DFT results

## Hf5AuBi2 (space group I4/mcm)
r2SCAN+rVV10 results
magnetic moment per atom: 0.00 μ_B/atom